Pd8Zn9 (Immm), (001) surface by r²SCAN => E_vac − EF 3.35 eV
NiBeP (Pnma), (100) surface, another cut, no spin by r²SCAN (remark: perhaps lowered by a distortion) => specific surface energy 0.55 J/m2
Li2NiAl4 (Cmcm) by r²SCAN => bulk elastic modulus 71 GPa
ordered In1.875Al0.125O3 (Aea2) by r²SCAN => formation enthalpy -1.90 eV/atom
Hg2Zn3Se5 (C2) by HSE => theoretical minimum direct energy gap 1.26 eV
PdHfO4 (Cmmm) by r²SCAN => rigidity modulus 91.7 GPa, Young's modulus 242 GPa
Ge2SiAs2 (C2/m) by r²SCAN0 => net magnetic moment μ 0.00 μ_B/atom
LiMn3Te4 (Pm-3m) by r²SCAN => bulk elastic modulus 53 GPa
chalcopyrite ZnGeAs2 by HSE => theoretical band gap 1.02 eV; vs lab value: band gap 1.15 eV (chalcopyrite, at Γ)
Bi3Rh3O11 (Pn-3), (111) surface by r²SCAN => specific surface energy 1.29 J/m2
AuSbTe (C2/c) by HSE => theoretical band gap 0.43 eV
IrTe2 (C2/m) by vdW-DF-cx => net magnetic moment μ 0.00 μ_B/atom
CuGa3As2Te2 (P-4m2) by phonons at Γ and the response to a field (r²SCAN+rVV10) => εs (AMSET input) 14.0, effective PO phonon energy ħω_PO 30 meV
MgInGa2 (P4/mmm) by r²SCAN => mass density 5.77 g/cm3, signed distance to the hull of all other phases (positive above) 92 meV atom⁻¹, energy of cohesion 2.47 eV/atom, electronic DOS g(EF) 0.35 per eV per atom
CdZnSbAs (Pca2_1) by AMSET without the carriers' screening of phonons (r²SCAN's bands fitted to HSE06's, with spin-orbit coupling) => hole mobility at 600 K (AMSET) 129 cm²/(V s), p-type PF_max (AMSET, 600 K) 24.9 μW/(cm K²), S (AMSET, p = 10¹⁹ cm⁻³, T = 600 K) 271 μV K⁻¹, figure of merit zT at 600 K and optimal hole doping, using an assumed value of κl 0.66, hole mobility μh at 600 K along the second-highest-mobility axis (AMSET) 142 cm²/(V s), intrinsic hole–polar-phonon scattering rate at 600 K 41.2 per ps
chalcopyrite AgInS2 (I-42d) by HSE => theoretical band gap 1.48 eV; vs lab value: band gap 1.87 eV (chalcopyrite, direct)